CdMg₂S₄Zn (space group No. 156) (P3m1-type order, 30% pairs of dissimilar atoms) was studied in DFT-HSE06, where its energy relative to the P3m1 order with 20% unlike pairs equals 0.912 meV/atom.